compound & case & theory & remark & homogeneous-switching coercive field from the path's steepest slope, forward [MV/cm] & intrinsic switching field from the maximum slope of the energy path, backward [MV/cm] \\
\hline
polar orthorhombic (Pca21) Hf0.5Zr0.5O2 with Sr on 3.12% of the cation sites and compensating vacancies on 1.56% of the O sites & (001) film at -3% biaxial strain, one quasi-random Zr16Hf15SrO63 cell, uniform polarization reversal with oxygen crossing the cation planes, through Pbcm & LDA & the same calculation in r2SCAN+rVV10 missed its lab check; real films switch at far lower fields & 18.2 & 21.2 \\
Si/Sn co-substituted Pca2₁ ZrO$_{2}$ (Si on 3.12% of cation sites, Sn on 3.12% of cation sites) & σ = 0, Zr$_{30}$SiSnO$_{64}$ SQS (one configuration), homogeneous P reversal through P4_2/nmc & r²SCAN & the same calculation in r2SCAN+rVV10 missed its lab check; real films switch at far lower fields & 7.5 & 5.1 \\
polar orthorhombic (Pca21) Hf0.5Zr0.5O2 with Ca on 6.25% of the cation sites and compensating vacancies on 3.12% of the O sites & (001) film at -2% biaxial strain, one quasi-random Hf15Zr15Ca2O62 cell, uniform polarization reversal with oxygen crossing the cation planes, through Pbcm & LDA & the same calculation in r2SCAN+rVV10 missed its lab check; real films switch at far lower fields & 21.4 & 21.3 \\
polar orthorhombic (Pca21) HfO2 with Y on 12.5% of the cation sites and compensating vacancies on 3.12% of the O sites, with the dopants clustered on neighbouring sites & stress-free, Hf28Y4O62 cell, uniform polarization reversal with oxygen crossing the cation planes, through Pbcm & r²SCAN & the same calculation in r2SCAN+rVV10 missed its lab check; real films switch at far lower fields & 24.2 & 34.7 \\
wurtzite-structure AlN containing 8.33 at.% calcium and 8.33 at.% titanium relative to total cations & (0001) epitaxial film, biaxial strain of -3%, alloy modelled by one Al$_{40}$Ca$_{4}$Ti$_{4}$N$_{48}$ SQS, spatially uniform P reversal passing through hexagonal BN-like layers & LDA & the same calculation in r2SCAN+rVV10 missed its lab check; real films switch at far lower fields & 44.9 & 43.1 \\
Al-doped polar orthorhombic Hf$_{0.75}$Zr$_{0.25}$O$_{2}$ (Pca2₁) with Al on 6.25% of cation sites and charge-compensating vacancies on 1.56% of O sites & σ = 0, Hf$_{23}$Zr$_{7}$Al$_{2}$O$_{63}$ SQS (one configuration), homogeneous P reversal through P4_2/nmc & PBEsol & the same calculation in r2SCAN+rVV10 missed its lab check; the tetragonal structure is distorted; real films switch at far lower fields & 11.2 & 7.6 \\
wurtzite-structure AlN containing 16.7 at.% calcium and 16.7 at.% zirconium relative to total cations & (0001) epitaxial film, biaxial strain of +2%, alloy modelled by one Al$_{32}$Ca$_{8}$Zr$_{8}$N$_{48}$ SQS, spatially uniform P reversal passing through hexagonal BN-like layers & LDA & the same calculation in r2SCAN+rVV10 missed its lab check; real films switch at far lower fields & 17.4 & 17.1 \\
polar orthorhombic Pca21 phase of ZrO$_{2}$ codoped with nitrogen on 1.56% and chlorine on 1.56% of the anion sites & Zr$_{32}$O$_{62}$NCl cell at zero stress, coherent polarization reversal in which polar layers become spacers and vice versa & r²SCAN & the same calculation in r2SCAN+rVV10 missed its lab check; another path to the same state is lower; real films switch at far lower fields & 10.8 & 6.9 \\
Tb-doped polar orthorhombic Hf$_{0.5}$Zr$_{0.5}$O$_{2}$ (Pca2₁) with Tb on 12.5% of cation sites and charge-compensating vacancies on 3.12% of O sites & unstressed, one Hf$_{14}$Zr$_{14}$Tb$_{4}$O$_{62}$ SQS, uniform polarization inversion, SA-type oxygen displacement across the cation planes, Pbcm structure on the path & r²SCAN & the same calculation in r2SCAN+rVV10 missed its lab check; real films switch at far lower fields & 21.9 & 29.5 \\
Cr-doped polar orthorhombic HfO$_{2}$ (Pca2₁) with Cr on 12.5% of cation sites and charge-compensating vacancies on 3.12% of O sites & unstressed, one Hf$_{28}$Cr$_{4}$O$_{62}$ SQS, uniform polarization inversion, SA-type oxygen displacement across the cation planes, Pbcm structure on the path & PBEsol & the same calculation in r2SCAN+rVV10 missed its lab check; includes an atom's hop to another site; real films switch at far lower fields & 22.7 & 23.7 \\
Ba/Ta co-substituted Pca2₁ ZrO$_{2}$ (Ba on 6.25% of cation sites, Ta on 12.5% of cation sites) & unstressed, one Zr$_{26}$Ta$_{4}$Ba$_{2}$O$_{64}$ SQS, uniform polarization inversion, SA-type oxygen displacement across the cation planes, Pbcm structure on the path & PBEsol & the same calculation in r2SCAN+rVV10 missed its lab check; real films switch at far lower fields & 12.8 & 14.6 \\
Ba-doped polar orthorhombic Hf$_{0.5}$Zr$_{0.5}$O$_{2}$ (Pca2₁) with Ba on 6.25% of cation sites and charge-compensating vacancies on 3.12% of O sites & film orientation (001), biaxial strain 0%, one Hf$_{15}$Zr$_{15}$Ba$_{2}$O$_{62}$ SQS, switching path: uniform, via Pbcm, oxygen through the cation planes & r²SCAN & the same calculation in r2SCAN+rVV10 missed its lab check; real films switch at far lower fields & 17.0 & 17.4 \\
wurtzite-structure AlN containing 16.7 at.% magnesium and 16.7 at.% hafnium relative to total cations & (0001) epitaxial film, biaxial strain of +2%, alloy modelled by one Al$_{32}$Mg$_{8}$Hf$_{8}$N$_{48}$ SQS, spatially uniform P reversal passing through hexagonal BN-like layers & r²SCAN & the same calculation in r2SCAN+rVV10 missed its lab check; real films switch at far lower fields & 16.2 & 15.6 \\
Sc-doped polar orthorhombic HfO$_{2}$ (Pca2₁) with Sc on 6.25% of cation sites and charge-compensating vacancies on 1.56% of O sites & film orientation (001), biaxial strain -2%, one Hf$_{30}$Sc$_{2}$O$_{63}$ SQS, switching path: uniform, via tetragonal & PBEsol & the same calculation in r2SCAN+rVV10 missed its lab check; real films switch at far lower fields & 14.9 & 14.3 \\
wurtzite-structure AlN containing 16.7 at.% zinc and 16.7 at.% zirconium relative to total cations & (0001) epitaxial film, biaxial strain of -3%, alloy modelled by one Al$_{32}$Zn$_{8}$Zr$_{8}$N$_{48}$ SQS, spatially uniform P reversal passing through hexagonal BN-like layers & PBEsol & the same calculation in r2SCAN+rVV10 missed its lab check; real films switch at far lower fields & 39.4 & 38.8 \\